Simulation summary

YLuHgO₂ (space group I4mm); PBEsol; lowest optical phonon frequency at Γ (imaginary shown as negative): 64.42 cm^-1
AgCuGa₂O₄ (space group P6̄m2); MACE-MPA-0 (machine-learned potential); lowest optical phonon frequency at Γ (imaginary shown as negative): 47.19 cm^-1
Ca₂Ti₂SnSiO₁₀ (space group C2), +2.25% biaxial strain in the (010) plane; r2SCAN; lowest optical phonon frequency at Γ (imaginary shown as negative): -197.7 cm^-1
V₂Ir₃ (space group Immm), at 12 GPa; HSE06; lowest optical phonon frequency at Γ (imaginary shown as negative): 93.83 cm^-1
ThCr2Si2-type SrCo₂Si₂ (space group I4/mmm), +1% biaxial strain in the (001) plane, other dimensions held; PBEsol; lowest optical phonon frequency at Γ (imaginary shown as negative): 156.6 cm^-1
ZrV3CN3 (space group Amm2); PBEsol; lowest optical phonon frequency at Γ (imaginary shown as negative): -58.20 cm^-1
Hg₄STe₃ (space group Amm2); PBEsol (remark: metallic, and in good metals electrons carry most of the heat; the lattice part leaves out scattering by electrons, so may be too high); lowest optical phonon frequency at Γ (imaginary shown as negative): 13.36 cm^-1; average lattice thermal conductivity at 300 K: 0.560 W/mK; average lattice thermal conductivity of the isotopically pure crystal at 300 K: 0.561 W/mK
Y4N2O3 (space group C2/m); PBEsol; lowest optical phonon frequency at Γ (imaginary shown as negative): 96.66 cm^-1; average electronic part of the relative permittivity: 5.436; n_avg (long-wavelength limit, mean over directions): 2.332